First-principles data

* lanthanum silver zinc silicide La₃Ag₂Zn₂Si₄ in Immm: DFT (r2SCAN) E_f -0.59 eV/atom
* Sc-Pd-Ga compound Sc₂PdGa in Fm3̄m: DFT (r2SCAN) g(EF) 0.61 per eV per atom
* Ca₂Eu₂P₂O in I4/mmm: DFT (r2SCAN) E_f -1.91 eV/atom
* K2MnV2O7 in P-421m: r2SCAN+U electron effective mass in the ab plane 11 m0, electron effective mass me* along the c direction 38 m0